Computed values

Crystal & Theory & Remark & Result & measured \\
\hline
R-3m LiRhO2(10-14) on Ima2 Ba2In2O5(100) & r2SCAN+rVV10 with HSE06 band edges & - & barrier height for holes going from LiRhO₂ to Ba₂In₂O₅ -0.72 eV; barrier height for electrons going from Ba₂In₂O₅ to LiRhO₂ 0.49 eV & - \\
GaP(110) [F-43m] deposited on AlInP₂(100) [P-4m2] [zincblende (110)], coincidence cell 3 & r2SCAN+rVV10 & this method missed its lab check & barrier height for holes going from GaP to AlInP₂ 0.14 eV; barrier height for electrons going from AlInP₂ to GaP 0.11 eV & - \\
P2/c Lu2WO6(001) on F-43m AlSb(110) & r2SCAN+rVV10 with HSE06 band edges & - & barrier height for holes going from Lu₂WO₆ to AlSb -4.12 eV; barrier height for electrons going from AlSb to Lu₂WO₆ -0.93 eV & - \\
F-43m AlSb(100) on F-43m InAs(100), fit 3 & hybrid DFT (HSE06) & - & barrier height for holes going from AlSb to InAs 0.24 eV & the interface of InAs with AlSb: valence band offset = 0.11 eV (AlSb's edge is the higher, 300 K) \\
Ba₂ZrO₄(001) [I4/mmm] deposited on GeTe(100) [Fm-3m] & r2SCAN+rVV10 with HSE06 band edges & - & barrier height for holes going from Ba₂ZrO₄ to GeTe -4.46 eV; barrier height for electrons going from GeTe to Ba₂ZrO₄ -0.13 eV & - \\
BeTe(110) [F-43m] deposited on SrTiO₃(110) [Pm-3m] & r2SCAN+rVV10 with HSE06 band edges & - & barrier height for holes going from BeTe to SrTiO₃ 3.30 eV; barrier height for electrons going from SrTiO₃ to BeTe 2.35 eV & - \\
Fd-3m Si(110) on R-3c LaAlO3(10-14) & r2SCAN+rVV10 with HSE06 band edges & - & barrier height for holes going from Si to LaAlO₃ 4.47 eV; barrier height for electrons going from LaAlO₃ to Si 0.34 eV & the interface of LaAlO3 with Si: conduction band offset = 2.4 eV (LaAlO3's edge is the higher); the interface of Si with LaAlO3: valence band offset = 3.2 eV (Si's edge is the higher, film, XPS) \\
AlAs(110) [F-43m] deposited on Ga₂AsP(112) [P-4m2] [zincblende (110)], coincidence cell 2 & r2SCAN+rVV10 with dielectric-dependent hybrid r2SCAN band edges & not checked against measurements & barrier height for holes going from AlAs to Ga₂AsP -0.42 eV; barrier height for electrons going from Ga₂AsP to AlAs -0.03 eV & - \\
I41/amd SrCu2O2(100) on C2/c SnNb2O6(100) & r2SCAN+rVV10 with HSE06 band edges & - & barrier height for holes going from SrCu₂O₂ to SnNb₂O₆ 0.73 eV; barrier height for electrons going from SnNb₂O₆ to SrCu₂O₂ 1.34 eV & - \\
Nb₂O₅(100) [C2/c] deposited on Al₆Ge₅(10-11) [R-3c] & r2SCAN+rVV10 with HSE06 band edges & - & barrier height for holes going from Nb₂O₅ to Al₆Ge₅ -3.73 eV; barrier height for electrons going from Al₆Ge₅ to Nb₂O₅ -0.43 eV & - \\
KGa₃(110) [I-4m2] deposited on SnSb₂Te₄(0001) [R-3m] & r2SCAN+rVV10 with HSE06 band edges & - & barrier height for holes going from KGa₃ to SnSb₂Te₄ 0.13 eV; barrier height for electrons going from SnSb₂Te₄ to KGa₃ 0.43 eV & - \\
AlAs(110) [F-43m] deposited on CuGaSe₂(110) [I-42d], coincidence cell 3 & r2SCAN+rVV10 with HSE06 band edges & this method missed its lab check & barrier height for holes going from AlAs to CuGaSe₂ -0.09 eV; barrier height for electrons going from CuGaSe₂ to AlAs 0.53 eV & - \\
ZnSnP₂(100) [I-42d] deposited on MgSiAs₂(001) [I-42d], coincidence cell 3 & r2SCAN+rVV10 with dielectric-dependent hybrid r2SCAN band edges & not checked against measurements & barrier height for holes going from ZnSnP₂ to MgSiAs₂ 0.18 eV; barrier height for electrons going from MgSiAs₂ to ZnSnP₂ -0.01 eV & - \\
I-42d ZnGeP2(100) on Pnma BaI2(100) & r2SCAN+rVV10 with HSE06 band edges & - & barrier height for holes going from ZnGeP₂ to BaI₂ 1.55 eV; barrier height for electrons going from BaI₂ to ZnGeP₂ -0.48 eV & - \\
Ta₂O₅(100) [C2/c] deposited on MgPdF₆(01-12) [R-3] & r2SCAN+rVV10 with HSE06 band edges & - & barrier height for holes going from Ta₂O₅ to MgPdF₆ 2.11 eV; barrier height for electrons going from MgPdF₆ to Ta₂O₅ 2.56 eV & - \\
P-3m1 CaCd2P2(10-11) on Pm-3m SrZrO3(100) & r2SCAN+rVV10 with HSE06 band edges & - & barrier height for holes going from CaCd₂P₂ to SrZrO₃ 2.87 eV; barrier height for electrons going from SrZrO₃ to CaCd₂P₂ -0.36 eV & - \\